Computed values

| crystal | case | method | remark | result |
|---|---|---|---|---|
| V_O + 2 H near the m-HfO2(001)/a-SiO2 interface | defect depth 0.7 Å from interface 1, host m-HfO2 | HISS | one site in one model; not checked against measurements | E_b relative to 2 free H atoms (positive if bound), at fixed charge q = +2 5.18 eV; E_b relative to 2 free H atoms (positive if bound), at fixed charge q = +1 3.89 eV; E_b relative to 2 free H atoms (positive if bound), at fixed charge q = 0 5.99 eV; binding energy (positive if bound) relative to 2 free H atoms (Fermi level at mid-gap of monoclinic HfO2) 5.18 eV; binding energy (positive if bound) relative to 2 free H atoms (Fermi level at the CBM of monoclinic HfO2) 6.43 eV |
| C diffusion along the Σ19 (331)[1-10] symmetric tilt grain boundary in fcc Cu | - | RPBE | the same calculation in r2SCAN missed its lab check | barrier to interstitial diffusion of C along [1-10] 0.32 eV; barrier to interstitial diffusion of C along [11-6] 1.29 eV |
| an extra Ti atom in amorphous HfO2 | charge +3, mean over cells' lowest sites | r2SCAN | this method missed its lab check; a learned potential made the glass | distance between Ti and the closest atom 1.87 Å |
| A-La2O3 | Sb-for-La substitution (Sb_La), spin state with total moment 1 μB for defect charge +1 and 0 μB for defect charge 0 | r2SCAN | one charge is never the lowest (negative U); the host also self-traps holes; from an extrapolated curve; such barriers missed their lab check, and real ones can be far lower | ΔE_b for hole capture, q = 0 (classical, from potential energy curves along the configuration coordinate) 0.02 eV |
| orthorhombic-phase (100) Hf0.5Zr0.5O2 on top of a-SiO2 | O atom (bonded to 1 Si at 1.64 Å, 1 Zr at 2.18 Å and 1 Hf at 2.35 Å; 3.9 Å from the defect's centre; 0.3 Å into the orthorhombic Hf0.5Zr0.5O2 from the interface) at an O vacancy with added 2 H (charge -2; 0.1 Å into the amorphous SiO2 from the interface) in a stack | HSE06 ΔSCF | atoms' shifts narrowly missed their lab check; one small model of the interface; the alloy is an ordered stand-in | change in the same atom's O 1s binding energy on introducing the defect -0.47 eV |
| amorphous indium gallium zinc oxide with an atomic ratio of In:Ga:Zn = 1:4:1 | Ga atom (bonded to 5 O; to 4 O without the defect; 3.88 Å from the defect) at an O vacancy holding two H (charge 0; as two H on metals; the missing O was bonded to 3 Ga; nearest metals Ga at 2.1 Å, Ga at 2.3 Å, Ga at 2.9 Å, Zn at 3.0 Å and Ga at 3.2 Å) | LAK on r2SCAN geometries | such values missed their lab check; a learned potential made the glass; includes a lasting rearrangement of the glass | ⁷¹Ga quadrupole coupling constant (C_Q) -17.4 MHz |
| Si(100)-2×1 covered by NH2 and H (one each per dimer), same-side NH2 arrangement along the dimer row | reaction N-H* + SiH2Cl2 → N-SiH2Cl* + HCl (first ligand exchange), surface supercell of 1.18 nm² | rev-vdW-DF2//r2SCAN+rVV10 | not checked against measurements | reactant adsorption energy (negative if bound) -0.38 eV |
| interstitial Ta in amorphous SiO2 | q = +1, mean over supercells | DD-PBE0 on r2SCAN geometries | the same calculation in r2SCAN missed its lab check; a learned potential made the glass; a lower path may be missing; an electronic state is unsure | migration barrier over 10 Å from the lowest-energy site 3.64 eV |